Within PBEsol on HSE06 geometries, the carbon–germanium complex (C_N–Ge_Al) in AlN (charge +1, spin 1/2, about Cs symmetry, nucleus: N with 4 Al at 1.86 to 1.91 Å, 3.15 Å from the atom with the most spin, mean of 2 alike) (remark: the sign means little, as η is near 1) is found to have a CQ(¹⁴N) of 0.22 MHz.
Within r2SCAN-D4/SMD//B3LYP-D4, Si-Ge bond breaking by F⁻(aq) in SiGe modeled as a Si(GeH3)(OH)2-GeH3 cluster (1 further explicit water, etchant at 1 mol/L, associative path) (remark: this method missed its lab check; the change with temperature is unreliable; with so few waters the barrier may be far off; ωB97M-V's barriers for Ge and SiGe are far above those from measured etch rates) is found to have a base-10 logarithm of the per-bond Eyring rate in s⁻¹ at 80 °C and an etchant concentration of 1 mol L⁻¹ of 8.7.
the reaction TaCp(CO)3* → TaCp(CO)2* + CO* on N-terminated ε-TaN(10-11) was studied in optB88-vdW//rev-vdW-DF2 (remark: this method puts whole depositions too far uphill; a pose with a barely broken bond is lower), where its reaction energy for separately adsorbed reactants and products equals -0.37 eV.
SiH3CH3 on Si-terminated tetragonal MoSi2(112) with 5.6 preadsorbed I atoms per nm² (1.24 nm² cell) was studied in rev-vdW-DF2 (remark: the surface itself rearranges; the search may have missed a lower arrangement of the layer), where its r(C–H) within the adsorbate equals 1.10 Å, its r(C–Si) within the adsorbate equals 1.88 Å and its r_max(Si–H), adsorbate-internal bonds equals 1.50 Å.
Within r2SCAN with half a core hole, an O atom (neighbours Zn at 1.92 Å (which has 4 O), Zn at 1.97 Å (4 O), Zn at 2.03 Å (3 O), Zn at 2.04 Å (4 O); 3.44 Å from the defect) at an O vacancy (charge 0; the missing O was bonded to 4 Zn; nearest metals Zn at 1.6 Å, Zn at 1.9 Å, Zn at 1.9 Å, Zn at 3.0 Å and In at 3.6 Å) in amorphous In-Ga-Zn oxide (In:Ga:Zn = 1:1:4) (remark: such values missed their lab check; a learned potential made the glass) is found to have a change in oxygen K-edge X-ray absorption onset energy from that of the same atom without the defect of -0.30 eV and a defect-induced shift of the same atom's O K-edge absorption centroid of -0.37 eV.
A metal with a share of the trapped electrons at interstitial H (charge -1; with two electrons trapped on metals) in underdense amorphous InGaZnO4 of density 4.75 g/cm³ was studied in LAK on r2SCAN geometries (remark: such values missed their lab check; a learned potential made the glass; some sites may ionize in a larger cell; some sites aren't minima in HSE06; most sites include a lasting rearrangement of the glass; most sites are probably less stable than at charge +1), where its ⁷¹Ga nuclear quadrupole coupling constant C_Q (mean absolute value, 6 sites with Ga in that position) equals 20.8 MHz, its smallest magnitude of the ⁷¹Ga quadrupole coupling constant C_Q over 6 sites where the metal is Ga equals 17.3 MHz, its maximum magnitude of C_Q(⁷¹Ga) over 6 such Ga sites equals 25.0 MHz and its 1σ variability of the ⁷¹Ga QCC magnitude (C_Q) among 6 Ga sites equals 3.2 MHz.
Within GGA-PBEsol, the band of the antisymmetric deformation of CH3 bonded to Si (4 modes per cell) at the reacting site after the step O-H* + SiMe3(NEt2) → O-SiMe2(NEt2)* + CH4 on a-SiO2 (4.1 OH/nm²) (1.5 nm² cell) (remark: not checked against measurements; one small patch, and a learned potential made the glass; the product may have lower forms) is found to have an absolute IR intensity A per cell (E-field perpendicular to the surface) of 9.5 km/mol.
Within G0W0@ωB97X-D3(BJ)//ωB97X-D3(BJ), gaseous SiH(OEt)2 (name: diethoxohydridosilicon) (remark: not checked against measurements) is found to have a vertical ionization energy from occupied level 13 (counted from the HOMO, degenerate levels as one) of 15.0 eV, a vertical ionization energy from occupied level 14 (counted from the HOMO, degenerate levels as one) of 16.4 eV, a vertical ionization energy from occupied level 15 (counted from the HOMO, degenerate levels as one) of 16.7 eV, a vertical ionization energy from occupied level 16 (counted from the HOMO, degenerate levels as one) of 18.1 eV, a vertical ionization energy from occupied level 17 (counted from the HOMO, degenerate levels as one) of 20.7 eV and a vertical ionization energy from occupied level 18 (counted from the HOMO, degenerate levels as one) of 24.3 eV.
Within RPBE, diffusion of the N self-interstitial along the Σ5 (210)[001] symmetric tilt grain boundary in rock-salt TiN (remark: not checked against measurements) is found to have an activation energy for migration along [001] of 0.34 eV, an activation energy for migration along [1-20] of 1.46 eV, a lowest activation energy for migration along the boundary minus that in the bulk of -0.33 eV and a migration barrier in the easiest direction minus the bulk's, plus the segregation energy of -3.95 eV.
A substitutional vanadium impurity at the aluminum site in α-Al2O3 (R-3c) (charge +1, spin 1/2, about C1 symmetry, nucleus: Al with 6 O at 1.84 to 1.98 Å, 3.55 Å from the atom with the most spin) was studied in HSE (remark: the isotropic part lacks core polarization), where its isotropic ²⁷Al HFCC equals 7.53 MHz and its ²⁷Al anisotropic hyperfine constant b (A∥ = a + 2b) equals 1.04 MHz.
Within RPBE//rev-vdW-DF2, Ru(CO)4 adsorbed on Ru/Si-terminated CsCl-type RuSi(110) precovered with 6.2 CH3 per nm² (0.97 nm² cell) (remark: the same calculation in rev-vdW-DF2 missed its lab check on clean surfaces; the surface itself rearranges; an adsorbed state may be short-lived) is found to have a surface binding energy of the adsorbate, Eb (negative if bound) of -0.02 eV.
An O atom (neighbours Ga at 1.90 Å (which has 4 O), Ga at 1.91 Å (4 O), In at 2.12 Å (5 O); 2.14 Å from the defect) at an O vacancy holding one H (charge +1; as H on metal; the missing O was bonded to 1 In and 2 Ga; nearest metals Ga at 1.7 Å, Ga at 1.8 Å, In at 2.6 Å, Ga at 3.3 Å and In at 3.7 Å) in non-crystalline In-Ga oxide of metal composition In:Ga = 1:5 was studied in r2SCAN ΔSCF (remark: not checked against measurements; a learned potential made the glass; without the cell's charged background, about 0.2 eV higher per unit of positive charge), where its ΔBE(O 1s) relative to the O mean in the defect-free film equals 0.27 eV.
Within transition-state theory on RPBE with PBEsol's prefactor, a single In adatom at a close-packed step of Ta(110) (remark: the same calculation in r2SCAN+rVV10 missed its lab check on barriers) is found to have a Γ_edge per path for hops along the step foot at 25 °C of 1.6e+09 s⁻¹, a Γ_edge per path for hops along the step foot at 100 °C of 6.4e+09 s⁻¹, a Γ_edge per path for hops along the step foot at 250 °C of 3.2e+10 s⁻¹ and a Γ_edge per path for hops along the step foot at 400 °C of 7.7e+10 s⁻¹.
A substitutional iron impurity at the aluminum site (Fe_Al) in Al2SbAs (P-4m2) (an ordered alloy) was studied in HSE (remark: spin-orbit coupling matters here, and is left out; may be too deep; less sure for a partly filled d or f shell; this method missed its lab check), where its trap level Et − Ev (-/0) equals 0.49 eV and its trap depth Ec − Et (-/0) equals 0.85 eV.
Within PBEsol on r2SCAN geometries, Cr migration by the interstitial mechanism in NbN (P-6m2) (remark: not checked against measurements) is found to have an Em (3D) of 2.92 eV and a formation energy of the highest transition state for Cr migration, referenced to bulk Cr of 10.50 eV.
A Zn atom (bonded to 4 O; 3.72 Å from the defect) at interstitial H (charge +1; as a hydroxyl; nearest metals Zn at 2.2 Å, Zn at 2.4 Å, Zn at 2.4 Å, Zn at 2.5 Å and Zn at 3.2 Å) in amorphous multicomponent oxide with In, Ga and Zn cations in a mole ratio of 2:1:3 was studied in LAK on r2SCAN geometries (remark: such values missed their lab check; a learned potential made the glass; includes a lasting rearrangement of the glass), where its nuclear quadrupole coupling constant C_Q of ⁶⁷Zn equals 22.4 MHz.
Within PBEsol on rescaled r2SCAN geometries, bromine diffusing interstitially in AlTiN2 (I41/amd) (at rest Br takes a site of N and pushes that atom out) (remark: not checked against measurements; the small cell strains the interstitial, raising its energy; the small cell strains the saddle, raising its energy; a lower path may have been missed) is found to have an Em (3D diffusion, without ZPE) of 4.52 eV and a migration energy Em for three-dimensional diffusion including r2SCAN ZPE of 4.51 eV.
Within r2SCAN+rVV10 on rev-vdW-DF2 geometries, an ordered monolayer of the carboxylic acid C11H5F17O2 (R-COOH → RCOO* + ½ H2, R = 1H,1H,2H,2H-perfluorodecyl) on pristine Pd(111) (3.81 molecules per nm², 1 per cell) (remark: not checked against measurements; r2SCAN+rVV10's magnetism here may be an artefact) is found to have a grafting energy per molecule from the vapour onto the ungrafted surface (favourable when negative) of -1.32 eV and a bare-substrate work function of 5.33 eV.
The carbon–tellurium complex (C_Si–Te_Si) in Si (charge +1, spin 1/2, about C3v symmetry, nucleus: Te with 3 Si at 2.58 Å, part of the defect, 2.97 Å from the atom with the most spin) was studied in r2SCAN on HSE06 geometries (remark: sensitive to the k-mesh), where its spin density integrated over the atom's Voronoi cell equals 0.050 electrons.
Within r2SCAN+rVV10, layered hexagonal (held flat) AlN with B on 4.17% of the cation sites and Gd on 4.17% of the cation sites (stress-free, one quasi-random Al44B2Gd2N48 cell) (remark: not checked against measurements) is found to have a lattice constant a of 3.283 Å and a lattice constant c of 4.265 Å.
the transition state of the gas-phase ligand exchange Ti(CH3)2Cp2 + Si2H6 → TiH(CH3)Cp2 + CH3SiH2SiH3 (singlet path) was studied in ωB97X-D3(BJ), where its distance between the Ti and C atoms of the bond being broken equals 2.70 Å, its MBO of the breaking Ti–C bond equals 0.34, its distance between the Si and H atoms of the bond being broken equals 1.64 Å, its MBO of the breaking Si–H bond equals 0.39, its incipient Ti–H bond distance equals 1.72 Å and its Mayer bond order between the bond-forming Ti and H atoms equals 0.48.
Within RPBE//rev-vdW-DF2, the reaction Ni(Me-amd)2* + H* → Ni(Me-amd)* + HMe-amd* on Ni(111) (HMe-amd: N,N'-dimethylacetamidine, Me-amd: N,N'-dimethylacetamidinate) (remark: the saddle is only one stage's, and another may be higher; DFT didn't follow the whole path) is found to have an activation energy relative to the separately adsorbed reactants of 1.07 eV.
a shorted capacitor of polar (Pca21) Hf0.5Zr0.5O2 (001) between RuAl(110) electrodes (8 cation planes thick, ordered alloy, CsCl-type RuAl strained to fit the film, abrupt single-domain model, polarization counted from cubic fluorite, with 1/2 N added for each outermost cation at its top interface, at the bottom electrode) was studied in TASK on r2SCAN+rVV10 geometries (remark: the same calculation in r2SCAN+rVV10 missed its lab check; includes any change in the interface's bonding), where its n-type SBH difference between polarization states (away from minus toward the electrode) equals -0.08 eV.
Within r2SCAN+rVV10, a single Ta adatom on Ir(111) under 3% of biaxial tension (remark: this method missed its lab check on metal adatoms; the program warned about an electronic state) is found to have an adsorption energy referenced to the isolated gas-phase atom (negative if bound) of -8.850 eV.